orthorhombic RuCo₂IrSi₈ (space group Cmmm) by PBEsol → formation energy -0.51 eV per atom
trigonal WMo₂CrN₄ (space group P-3m1), substitutional Mn impurity at the Cr site (MnCr), 1 in 4 by LDA (remark: doubtful) → lattice constant a 2.799 Å, lattice constant c 10.95 Å, mean distance from the doped site to its 6 nearest neighbours 2.042 Å, change in volume per atom -0.133 %
Ge2PBr, sheet by r²SCAN → ionization potential 5.72 eV
stannite-type Cu₂CoSiS₄, neutral Si-site vacancy (VSi), 32-atom cell by PBE (remark: not the ground state) → density of states within about 0.4 eV of the Fermi level 0.545 states/eV per atom, spin polarisation near the Fermi level -5.90 %, net spin moment of the cell 9.641 μB, largest spin moment on one atom 2.065 μB
rock-salt InP (space group Fm-3m), (001) surface, 8.3 Å film by LDA → work function 5.05 eV [measured: InP (zincblende, F-43m): work function = 4.7 eV (300 K)]
monoclinic Si₅C₃ (space group Pm), neutral C-site vacancy (VC) (site 2 of 3), 32-atom cell by PBEsol → density of states within about 0.4 eV of the Fermi level 0.152 states/eV per atom
Ba2ZrTiO6 (space group Fm-3m), neutral Ti vacancy, 40-atom cell by PBE+U (remark: doubtful: the moment doesn't fit the electron count, so bands are partly filled on this k-mesh) → net spin moment of the cell 3.33 μB, largest spin moment on one atom 0.450 μB
Ni (space group Fm-3m), (311) surface, 11.4 Å film by LDA → work function 5.13 eV [measured: Ni (Fm-3m): work function = 5.2 eV (typical value)]